Computed values

DFT-r2SCAN predicts that a hexagonal PdTe(10-11) slab has an E_surf of 0.41 J/m².
DFT-r2SCAN gives Mg2N3V [Cmc21] a high-frequency dielectric constant of 5.69, a frequency of the lowest Γ-point optical mode of 202 cm^-1, a highest phonon frequency at Γ with the non-analytical term correction of 928 cm^-1 and an average frequency ω_avg of the polar lattice vibrations of 435 cm^-1.
r2SCAN+DMFT at 600 K with no U on the anions predicts that Ti2GeN [P63/mmc] has a ratio of DMFT to DFT optical spectral weight up to 0.5 eV of 96 %, a DMFT luminous transmittance of a 10 nm thick metallic film of 26 %, a solar-weighted absorptance of a smooth, flat surface from dynamical mean-field theory of 39.2 %, a DMFT absorption coefficient at 5000 nm of 48.5 per μm, a 5000 nm optical reflectivity within DMFT of 93 % and an Eg from paramagnetic DMFT optics of 0.0 eV.
DFT-r2SCAN gives GaNO2Zn2 [Cmc21] a volume per atom of 11.7 A^3/atom.
DFT-r2SCAN gives AlO3Sn [P-31m] a total magnetic moment per atom of 0.00 μB per atom.
DFT-r2SCAN predicts that CoZn4 [P213] has a largest atomic magnetic moment of 1.14 μB, a μ_0M_s of 0.00 T, a modulus of the electron spin polarization P(EF) of 0.00 % and a magnetic energy difference ΔE = E_other − EFM (lowest-energy other order) of -19 meV per magnetic atom.
AMSET without the carriers' screening of phonons (r2SCAN's bands fitted to HSE06's, with spin-orbit coupling) predicts that 2H-LiNbSe2 has a μh (AMSET, 600 K) of 72 cm²/(V s), a p-type PF_max (AMSET, 600 K) of 19.4 μW/(cm K²), an AMSET-predicted Seebeck coefficient α at nh = 10¹⁹ cm⁻³ and T = 600 K of 318 uV/K, a peak p-type ZT at 600 K with an assumed lattice thermal conductivity of 0.59, a hole drift mobility along the second-best axis at T = 600 K from AMSET of 76 cm²/(V s) and a 1/τ_POP (holes, pure crystal, 600 K) of 38.1 per ps.
DFT-r2SCAN predicts that NaNb3O8 [P21/c] has a maximum directional lattice thermal conductivity at 300 K from the Boltzmann transport equation with r2SCAN of 4.19 W/(m·K).
DFT-r2SCAN gives the (110) surface of NaAg4Ga2 [P42/mnm] an E_surf of 0.79 J/m².
DFT-r2SCAN predicts that a GePd2Sm(201) slab [Pnma] has an electron work function of 3.84 eV.
r2SCAN+rVV10 predicts that the (103) surface of AgSn2Se3 [Immm] has an electron work function of 4.70 eV.
r2SCAN, for the best-conducting or the mean polarisation predicts that Hf2N3Sc2 [C2/m] (remark: above a zero of ε1 at 3.55 eV that is too damped to count) has a lowest plasmon energy (best-conducting or mean polarization) of 16.69 eV.
DFT-r2SCAN gives B3V [C2/m] a modulus of rigidity of 252 GPa and a tensile modulus of 580 GPa.
DFT-r2SCAN predicts that Ag2Ca3Ge [P-3m1] has an enthalpy of formation of -0.45 eV atom⁻¹.
r2SCAN+D4 gives a trigonal GeSb4Te7(0001) slab an E_surf of 0.13 J/m².
DD-RSH-CAM with spin-orbit coupling gives orthorhombic Ca2Ge a calculated DD-RSH-CAM Eg(min. direct) − Eg(fundamental) of 0.00 eV.
DFT-r2SCAN predicts that an AsCo2Ge(101) slab [P21/c] (NM calculation) has an E_surf of 1.73 J/m².
DFT-HSE06 predicts that Bi3S6Y [R-3] has a calculated minimum vertical gap between the valence and conduction bands of 2.36 eV and a calculated band gap in the presence of spin-orbit coupling of 1.71 eV.
DFT-r2SCAN predicts that Fe6Ga6Zr [Immm] has a volume per atom of 13.9 A^3/atom.
r2SCAN+rVV10 predicts that BBeLi [P21/m] has a density ρ of 1.41 g/cc, an energy relative to competing phases of 29 meV atom⁻¹, a cohesive energy per atom of 4.06 eV atom⁻¹ and a density of states at the Fermi energy of 0.10 per eV per atom.
r2SCAN with the coupling to phonons gives Ni2PdSi4 [C2/m] (spin-orbit: if heavy) a Sommerfeld coefficient γ (r2SCAN, SOC-corrected where applicable) of 5.87 mJ/(mol K²).
DFT-r2SCAN predicts that Al3Co4Fe [P4/mmm] (remark: the magnetic order is undecided) has a total magnetic moment per atom of 0.68 μB per atom.
DFT-r2SCAN predicts that CTlZr3 [Pm-3m] (NM calculation) has a modulus of rigidity of 72.7 GPa and a tensile modulus of 186 GPa.
DFT-r2SCAN predicts that Tb5Te6 [C2/m] has a Drude plasma frequency calculated with r2SCAN of 3.78 eV, a ρ(300 K) for 8 nm × 8 nm wire from r2SCAN of 48.5 μΩ cm, a r2SCAN electron-phonon resistivity at 77 K in the Ziman approximation of 9.07 μΩ cm, a Drude momentum relaxation time at T = 300 K calculated with r²SCAN of 8.1 fs, a temperature coefficient of the phonon-limited resistivity at 300 K in r2SCAN of 0.342 % per K and a maximum-to-minimum directional resistivity ratio from the r²SCAN functional of 1.76.